{"formula": "CaCoCuSi2", "sg": "No. 119", "xc": "PBEsol", "DOS within ~0.2 eV of E_F [states/eV per atom]": 0.646, "polycrystalline shear modulus in the Voigt-Reuss-Hill approximation [GPa]": 58.73, "VRH-averaged elastic modulus E [GPa]": 150.2, "elastic modulus C11 [GPa]": 193.1, "elastic modulus C12 [GPa]": 54.22, "elastic modulus C13 [GPa]": 85.85}
{"formula": "molybdenum monocarbide (MoC)", "sg": "No. 187", "case": "fixed VC cell", "xc": "PBEsol+SOC", "DOS within ~0.2 eV of E_F [states/eV per atom]": 0.198}
{"formula": "YCo3B2", "sg": "P6/mmm", "xc": "PBEsol", "DOS within ~0.2 eV of E_F [states/eV per atom]": 0.533}
{"formula": "Ru3Ir2Co2", "sg": "No. 166", "xc": "LDA", "DOS within ~0.2 eV of E_F [states/eV per atom]": 1.264, "DOS spin polarization near E_F [%]": -10.02, "maximum local spin moment [Bohr magnetons]": 1.272}
{"formula": "SrCaPd2Al4Si2", "sg": "C2", "xc": "r2SCAN+SOC", "DOS within ~0.2 eV of E_F [states/eV per atom]": 0.267}
{"formula": "Ti5Ta", "sg": "No. 189", "case": "ε_[0001] = +1.2%, uniaxial", "xc": "HSE12s", "DOS within ~0.2 eV of E_F [states/eV per atom]": 1.027, "energy relative to the unstrained structure [meV atom⁻¹]": 1.933, "uniaxial stress (+ tensile, − compressive) [GPa]": 2.918}
{"formula": "tetragonal triuranium silicide", "xc": "HSE06", "remark": "doubtful: the average over energy may be far from the value at the Fermi level itself, and can even change the other way", "DOS within ~0.2 eV of E_F [states/eV per atom]": 1.009}
{"formula": "MnIr3Al2", "sg": "No. 164", "case": "5 GPa", "xc": "vdW-DF-C09", "DOS within ~0.2 eV of E_F [states/eV per atom]": 0.349, "DOS spin polarization near E_F [%]": 90.72, "maximum local spin moment [Bohr magnetons]": 3.410}
{"formula": "BaHfAs2", "sg": "P63/mmc", "xc": "HSE06", "DOS within ~0.2 eV of E_F [states/eV per atom]": 0.094}
{"formula": "η-AuSn4", "sg": "No. 68", "case": "ε_[010] = +2%, uniaxial", "xc": "LDA", "DOS within ~0.2 eV of E_F [states/eV per atom]": 0.426}
{"formula": "Ni2MoGe2Si4", "sg": "C222", "case": "on the lattice of Ti2MoGe2Si4", "xc": "r2SCAN", "DOS within ~0.2 eV of E_F [states/eV per atom]": 0.562}
{"formula": "SrTaB4", "sg": "No. 191", "xc": "r2SCAN", "DOS within ~0.2 eV of E_F [states/eV per atom]": 0.253}
{"formula": "TaPtSe4", "sg": "No. 10", "xc": "r2SCAN+D3(BJ)", "DOS within ~0.2 eV of E_F [states/eV per atom]": 0.511}
{"formula": "Zr6CO2", "sg": "P-31m", "xc": "PBEsol", "DOS within ~0.2 eV of E_F [states/eV per atom]": 0.919, "polycrystalline shear modulus in the Voigt-Reuss-Hill approximation [GPa]": 70.44, "VRH-averaged elastic modulus E [GPa]": 185.8, "elastic modulus C11 [GPa]": 281.0, "elastic modulus C12 [GPa]": 120.2, "elastic modulus C13 [GPa]": 112.1}
{"formula": "B2Al3N3P2", "sg": "No. 160", "xc": "PBEsol", "DOS within ~0.2 eV of E_F [states/eV per atom]": 0.151}
{"formula": "Y3PdNiCuSi3", "sg": "P-6", "case": "-2.4% biaxial strain in the (0001) plane", "xc": "HISS", "DOS within ~0.2 eV of E_F [states/eV per atom]": 0.224, "energy relative to the unstrained structure [meV atom⁻¹]": 10.36, "mean in-plane normal stress in the tension-positive convention [GPa]": -4.187}
{"formula": "Ti6RhPd", "sg": "No. 200", "xc": "PBEsol", "remark": "doubtful: the average over energy may be far from the value at the Fermi level itself, and can even change the other way", "DOS within ~0.2 eV of E_F [states/eV per atom]": 1.419}
{"formula": "Cr3Zn", "sg": "Cmmm", "xc": "rev-vdW-DF2", "DOS within ~0.2 eV of E_F [states/eV per atom]": 0.698, "average band velocity magnitude at E_F [10⁵ m/s]": 3.532}
{"formula": "AmBr3", "sg": "P63/m", "xc": "r2SCAN", "remark": "doubtful", "DOS within ~0.2 eV of E_F [states/eV per atom]": 1.173, "DOS spin polarization near E_F [%]": 100}
{"formula": "aluminum diboride (AlB2)", "sg": "No. 191", "case": "+2% strain along the [1-100] axis, no transverse cell relaxation", "xc": "MS1", "DOS within ~0.2 eV of E_F [states/eV per atom]": 0.129, "energy relative to the unstrained structure [meV atom⁻¹]": 5.580, "uniaxial stress (+ tensile, − compressive) [GPa]": 10.36}
{"formula": "Hf2MoC2N", "sg": "No. 44", "xc": "r2SCAN", "DOS within ~0.2 eV of E_F [states/eV per atom]": 0.354}
{"formula": "La2Au6Al", "sg": "No. 164", "xc": "optB88-vdW", "remark": "doubtful", "DOS within ~0.2 eV of E_F [states/eV per atom]": 0.433}
{"formula": "Ti2Co3Rh3", "sg": "No. 166", "xc": "rMS-RPBEl", "DOS within ~0.2 eV of E_F [states/eV per atom]": 0.903}
{"formula": "MnCu4Hg5", "sg": "P4/mmm", "case": "+1.2% biaxial strain in the (001) plane", "xc": "OFR2", "DOS within ~0.2 eV of E_F [states/eV per atom]": 0.321, "DOS spin polarization near E_F [%]": -16.70, "maximum local spin moment [Bohr magnetons]": 3.998}